Calculated properties

- GeSi5 (Imm2), ε = -2.25% along [010], all other strain components zero: HSE06 theoretical energy gap 0.90 eV
- SrNb2Si2C (P4/mmm): MACE-MPA-0 (machine-learned potential) heat of formation -0.45 eV/atom
- Ag2ZnPbTe4 (I-42m), at 2 GPa: r2SCAN average volume per atom 31.6 Å^3/atom
- MgZnCdSe2Te (Cm): PBEsol mh* (harmonic average over directions) 0.310 mₑ, shear modulus (VRH average) 16.87 GPa, Young's modulus (Voigt–Reuss–Hill average) 45.33 GPa, highest zone-center phonon frequency of the computed cell 310.2 cm^-1, mixing energy relative to MgZn2Se2Te and MgCd2Se2Te in the P3m1 structure 0.300 meV per atom, Hill-averaged Poisson ratio 0.344
- Lu2BiSbO6 (R3), -1% (0001) biaxial strain: PBEsol average volume per atom 15.1 Å^3/atom
- YHfNi (P4/nmm): PBEsol+DMFT largest lasting magnetic moment of any d shell in the paramagnetic regime 0.033 μ_B, largest equal-time local magnetic moment of any d shell 1.048 μ_B, quasiparticle mass renormalization 1.038
- ordered AlSb0.6As0.4 (Cm): r2SCAN lowest optical-branch frequency at the BZ center (negative for an imaginary mode) 64.28 cm^-1
- CoNi3Mn2 (P2/m), on the lattice of CoNi3Al2: r2SCAN D(E) averaged from about 0.2 eV below to about 0.2 eV above EF 0.376 states/eV per atom, spin polarization near the Fermi level -31.14 %, maximum atom-resolved spin moment 3.625 μ_B
- Mn4CP (I422): PBEsol+SOC (remark: doubtful: the result may owe much to the strain of another method's geometry) D(E) averaged from about 0.2 eV below to about 0.2 eV above EF 1.363 states/eV per atom, maximum atom-resolved spin moment 2.106 μ_B
- ordered In0.2Ga0.4Al0.4Sb (I-4m2): PBEsol bulk modulus B0 50 GPa
- IrCo3Al4 (P4/mmm): PBEsol bulk modulus B0 206 GPa
- fluorite-type PtGa2, under uniaxial strain of +1% in the [001] direction: TPSS D(E) averaged from about 0.2 eV below to about 0.2 eV above EF 0.386 states/eV per atom, average Fermi velocity 10.44 10⁵ m/s, strain energy per atom 0.200 meV per atom, uniaxial tensile stress (negative in compression) 0.345 GPa
- YAl2 (P6/mmm): HSE06 (remark: without LO-TO splitting) highest phonon wavenumber at q = 0 (without LO–TO splitting) 357 cm^-1
- ordered Ba0.2Sr0.2Ca0.6O (Cm): PBEsol average volume per atom 15.6 Å^3/atom
- Mo2CoPt5 (Amm2): SevenNet-0 (machine-learned potential) aggregate shear-wave velocity VS 1.806 km/s, elastic Debye temperature θD 246.0 K
- NaLiTiTeO6 (R3): r2SCAN mh* (harmonic average over directions) 3.749 mₑ, highest zone-center phonon frequency of the computed cell 709.9 cm^-1, mixing energy relative to Na2TiTeO6 and Li2TiTeO6 in the R3 structure 4.075 meV per atom